{"compound": "tetragonal perovskite PbTiO3", "system": "H(O), Wyckoff 1b site, 1-fold coordinated by Ti, mean neighbour distance 1.76 Å", "method": "DD-RSH-CAM", "nearest-neighbour distance dNN of H (neighbour: Ti), charge +1 [Å]": 1.81, "hydrogen displacement from the lattice site in the +1 charge state [Å]": 0.24, "nearest-neighbour distance dNN of H (neighbour: Ti), charge 0 [Å]": 1.93, "hydrogen displacement from the lattice site in the 0 charge state [Å]": 0.02}
{"compound": "tetragonal BaTiO3", "system": "H(O), Wyckoff 1b site, 2-fold coordinated by Ti, mean neighbour distance 2.05 Å", "method": "DFT-HSE06", "remark": "the perfect host is probably unstable at 0 K", "nearest-neighbour distance dNN of H (neighbour: Ti), charge +1 [Å]": 2.02, "hydrogen displacement from the lattice site in the +1 charge state [Å]": 0.07, "nearest-neighbour distance dNN of H (neighbour: Ti), charge 0 [Å]": 2.01, "hydrogen displacement from the lattice site in the 0 charge state [Å]": 0.01}